DFT results

the elementary step *MoF₆ + *SiH₃ → *MoF₅ + *SiH₃F on the Mo(321) surface was studied in harmonic transition-state theory on r2SCAN+rVV10//rev-vdW-DF2 (remark: the same calculation in rev-vdW-DF2 missed its lab check on barriers; only an estimate, as no saddle converged; a reactant or product has no intact minimum), where its log10 of the site-normalized backward rate constant in s⁻¹ at unit coverages, 300 °C equals -6.9.
an isolated pair of neutral Ni and Tl atoms (lowest electronic state found, classical scattering by the repulsive part of the potential, by centre-of-mass energy) was studied in scalar-relativistic PBE0 (remark: not checked against measurements), where its transport cross-section σtr at E = 100 eV equals 4.68 Å², its transport cross-section σtr at E = 300 eV equals 2.99 Å², its transport cross-section σtr at E = 1000 eV equals 1.67 Å² and its transport cross-section σtr at E = 3000 eV equals 0.935 Å².
Within r2SCAN+rVV10, a C atom (in CH; bonded to H, and to O and Ir of the surface) of reacted CH2 (split into CH (on Ir and O) and H (on Ir)) on (2×2)-O_fcc/Ir(111) at θ_O = 0.25 (surface concentration Γ = 0.98 nm⁻²) (remark: other products may be lower) is found to have a bonded C–H distance of 1.10 Å, a d(C–O_surf) of 1.25 Å, a d(C–Ir_surf) of 1.96 Å and a vertical offset Δz from the highest non-H atom of the pre-adsorption surface of 0.7 Å.
the gas-phase protolysis WF6 + HI → WF5I + HF was studied in transition-state theory with Eckart tunneling on CCSD(T)//ωB97X-D3(BJ) (remark: the same calculation in ωB97M-V missed its lab check on rates; part of the path wasn't followed, so the barrier may be higher; its basis overbinds saddles with such heavy atoms, so the barrier is probably too low), where its log₁₀ of the second-order rate constant (cm³ molecule⁻¹ s⁻¹) in the infinite-pressure limit at 100 °C equals -30.4, its log₁₀ of the second-order rate constant (cm³ molecule⁻¹ s⁻¹) in the infinite-pressure limit at 200 °C equals -26.6, its log₁₀ of the second-order rate constant (cm³ molecule⁻¹ s⁻¹) in the infinite-pressure limit at 300 °C equals -24.2 and its log₁₀ of the second-order rate constant (cm³ molecule⁻¹ s⁻¹) in the infinite-pressure limit at 400 °C equals -22.4.
The point defect Mg_{Ge} in zincblende Ge₀.₅Si₀.₅ (space group F-43m, No. 216) (ordered supercell, q = 0, 2 unpaired spins, defect density 1e20 cm⁻³) was studied in PBEsol (partly with r2SCAN force constants) + T-matrix and Boltzmann transport (remark: the same calculation in r2SCAN missed its lab check; leaves out scattering by the defect's spin or reorientation; the change in the bonds probably reaches beyond the atoms calculated; rough, as its electronic state depends on the k-points; the real, disordered material conducts heat much less well), where its mean phonon-defect scattering rate at 0.5 THz (force-constant perturbation only) equals 0.086 ns⁻¹, its mean phonon-defect scattering rate at 1 THz (force-constant perturbation only) equals 1.6 ns⁻¹, its mean phonon-defect scattering rate at 1.5 THz (force-constant perturbation only) equals 18 ns⁻¹, its mean phonon-defect scattering rate at 2 THz (force-constant perturbation only) equals 150 ns⁻¹, its mean phonon-defect scattering rate at 3 THz (force-constant perturbation only) equals 86 ns⁻¹ and its mean phonon-defect scattering rate at 4 THz (force-constant perturbation only) equals 80 ns⁻¹.
Within PBEsol ΔSCF on r2SCAN+rVV10 geometries, a surface O atom (bonded to Si, and to Mo of the adsorbate; 0.5 Å below the adsorbate-free surface's top heavy atom) beside the adsorbed product of the step O-MoCl4* + NH3 → O-MoCl3(NH2)* + HCl (earlier: MoCl5 binds at O-H and loses Cl as HCl) on α-cristobalite SiO₂ (101) with silanol number αOH = 4.9 nm⁻² (single silanols) (surface concentration Γ = 0.61 nm⁻²) (remark: its lab check passed, but had no case like this; the product may have lower forms) is found to have an O 1s core-level binding energy (CLBE, from the surface's pre-adsorption vacuum level, aligned to one measured peak) of 538.34 eV and a XPS chemical shift of O 1s from the substrate component of 0.40 eV.
Within scalar-relativistic r2SCAN, an isolated neutral Ni–Y atom pair (most stable electronic state found within the spin-unrestricted approach) is found to have a ⟨S²⟩ at 0.6 Å of 3.76, a ⟨S²⟩ at 0.7 Å of 0.80, a ⟨S²⟩ at 0.8 Å of 0.78, a ⟨S²⟩ at 0.9 Å of 0.78, a ⟨S²⟩ at 1 Å of 0.80 and a ⟨S²⟩ at 1.1 Å of 0.83.
Within scalar-relativistic r2SCAN, an isolated neutral Y–Ta atom pair (state: lowest found, ratio: interaction energy / unscreened nuclear repulsion energy) (remark: not checked against measurements) is found to have a V(r)/[Z₁Z₂e²/(4πε₀r)] at a separation of 0.35 Å of 0.0821, a V(r)/[Z₁Z₂e²/(4πε₀r)] at a separation of 0.4 Å of 0.0643, a V(r)/[Z₁Z₂e²/(4πε₀r)] at a separation of 0.45 Å of 0.0510, a V(r)/[Z₁Z₂e²/(4πε₀r)] at a separation of 0.5 Å of 0.0402, a V(r)/[Z₁Z₂e²/(4πε₀r)] at a separation of 0.6 Å of 0.0252 and a V(r)/[Z₁Z₂e²/(4πε₀r)] at a separation of 0.7 Å of 0.0166.
Within RPBE//rev-vdW-DF2, the reaction star-C4* → CCC* + C* on Al/Sc-terminated Al3Sc(111) (star-C4: three bare carbon atoms around a fourth) (remark: not checked against measurements; an adsorbed atom has sunk below the surface) is found to have a reaction energy at infinite separation of the adsorbed species of -0.30 eV.
polar orthorhombic (Pca21) HfO2 with Sr on 3.12% of the cation sites and compensating vacancies on 1.56% of the O sites (clamped to the polar phase's (001) plane at +1% biaxial strain, in its own lowest orientation, one quasi-random Hf31SrO63 cell) was studied in DFT (PBEsol) (remark: not checked against measurements), where its shortest axis of the pseudocubic unit cell equals 5.001 Å, its intermediate pseudocubic lattice constant equals 5.073 Å and its longest edge of the pseudocubic cell equals 5.292 Å.
ScNi₄Sn (space group F-43m, No. 216) (at the r2SCAN equilibrium geometry) was studied in LAK + Boltzmann transport with a constant mean free path (remark: the same calculation in r2SCAN missed its lab check), where its apparent charge-carrier density from the modulus of the mean Hall constant at 295 K equals 3.71 ×10²² cm⁻³ and its Hall mobility at 295 K normalized to a 1 nm mean free path equals 1.16 cm2/V·s.
O interstitial in amorphous In-Ga-Zn-O (In:Ga:Zn = 4:2:3) (site hosting a peroxo group at defect charge 0, one O neighboring Zn at 1.91 Å and In at 2.18 Å, its partner three In at 2.22, 2.28 and 2.31 Å, Fermi level at the bottom of the conduction band, with respect to 1/2 O₂) was studied in HSE06 (relaxed in HSE06) (remark: a learned potential made the glass; not checked against measurements, and a related check on crystals missed; one site in one model), where its formation energy at charge -2 equals -1.21 eV.